DFT results

Rh(CH2CHCH2)3(a) → Rh(CH2CHCH2)2(a) + CH2CHCH2(a) on hydrogen-precovered rhodium (111) at 5.1 H nm⁻², cell cross-section 1.57 nm^2; optB88-vdW//rev-vdW-DF2 (remark: the same calculation in rev-vdW-DF2 missed its lab check on clean surfaces' barriers; only an estimate, as no saddle converged); activation barrier relative to the adsorbed reactant: 0.33 eV
bare TiN(100) slab, reaction [C2H5O]* + Ru(tmm)(CO)3 → [C2H5O]Ru(tmm)(CO)2* + CO (Ru(tmm)(CO)3 = tricarbonyl(trimethylenemethane)ruthenium) at a full inhibitor layer of ethanol (bound by EtOH → C2H5O* + ½ H2; 6.7 per nm²), 1.78 nm² supercell, gas pressure 10 Pa; transition-state theory on r2SCAN+rVV10 (remark: not checked against measurements; from a constrained structure, not a true saddle; its electronic state is in doubt; the final products' energy is unknown; with estimated vibrations); log10 of the net rate per site in s⁻¹ at 150 °C, for this reaction in the absence of competing ones: -60.1; log10 of the net rate per site in s⁻¹ at 250 °C, for this reaction in the absence of competing ones: -49.0; log10 of the net rate per site in s⁻¹ at 350 °C, for this reaction in the absence of competing ones: -41.5
HfBr4 on unpassivated RuO2(110), molecular adsorbate, areal density 0.85 nm⁻²; r2SCAN+rVV10 (remark: partly dissociated, with a bond stretched by over 18%; the slab's magnetism is unchecked; the slab's magnetism is probably much exaggerated; at best metastable, as a reacted form is lower in r2SCAN+rVV10); shortest bond length between an Br atom of the adsorbate and an Ru atom of the surface: 2.56 Å; shortest bond length between an Hf atom of the adsorbate and an O atom of the surface: 2.07 Å; largest change in Br–Hf bond distance upon adsorption: 0.544 Å
amorphous Si3N4 with 4.3×10¹⁴ cm⁻² NH2 and 4.3×10¹⁴ cm⁻² NH, MoO2Cl2 adsorbed on a full inhibitor layer of benzenethiol (bound by PhSH + NH2* → C6H5S* + NH3; 3.4 per nm²), simulation cell cross-section 1.16 nm²; transition-state theory on r2SCAN+rVV10 (remark: not checked against measurements; one patch of a glass that a learned potential made; the slab has a lower form; with estimated vibrations); Arrhenius E_des for intact molecular desorption at 400 °C: 0.61 eV; log10(A_des / s⁻¹) for molecular desorption at 400 °C: 17.6; log10 of the rate coefficient for molecular desorption in s⁻¹ at 250 °C: 11.7; log10 of the rate coefficient for molecular desorption in s⁻¹ at 400 °C: 13.0
amorphous SiO2 with 4.1 OH per nm², reaction [C5H9O2]* + MoCl5 → Cl* + [C5H9O2]MoCl4 at a full inhibitor layer of pivalic acid (bound by tBuCOOH + OH* → C5H9O2* + H2O; 2.8 per nm²), less one molecule per cell,, 1.45 nm² cell; optB88-vdW//r2SCAN+rVV10 (remark: not checked against measurements; a higher saddle may lie on the way; an unconfirmed saddle; one patch of a glass that a learned potential made; the slab has a lower form); transition-state energy referenced to the reactants at infinite separation: 1.12 eV; ETS − EIS, with the adsorbed state as initial state (IS): 2.32 eV
OH-terminated m-HfO2(001) (7.6 bridging OH nm⁻²), surface O atom (bonded to H and 2 Hf, and to Hf of the adsorbate; 0.1 Å above the adsorbate-free surface's top heavy atom) beside the adsorbed product of the step O-H* + HfCl4 → O-HfCl3* + HCl, areal coverage of 0.95 per square nanometer; r2SCAN+rVV10 (remark: the product may have lower forms); O–H bond length: 0.97 Å; smallest bond length d(O–Hf): 2.21 Å; O-Hf bond length (max): 2.37 Å; oxygen–hafnium bond distance to the adsorbate: 2.14 Å
Si0.5Ge0.5(100)-2×1 with 1 ML of H (one on every dimer atom), Br atom (bonded to Ge of the surface) of reacted Br2 (split into Br (on Ge) and Br (on Si)), areal coverage of 0.82 per square nanometer; r2SCAN+rVV10 (remark: one random arrangement of the alloy; other products may be lower); bromine–germanium bond distance to the surface: 2.34 Å; vertical distance above the highest heavy atom of the adsorbate-free surface: 1.8 Å
reaction Ru(EtCp)(dmpd)* → Ru(cyclo[C(CHCH3)CHCHCHCH])(dmpd)* + H* on Ru(0001) precovered with 5.0 H per nm², 1.59 nm² cell, dmpd: 2,4-dimethylpentadienyl; optB88-vdW//rev-vdW-DF2 (remark: the same calculation in rev-vdW-DF2 missed its lab check on clean surfaces' barriers; the search may have missed a lower arrangement of the layer; any barrier to entering the layer is left out); transition-state energy referenced to the vapor-phase reactant: -1.01 eV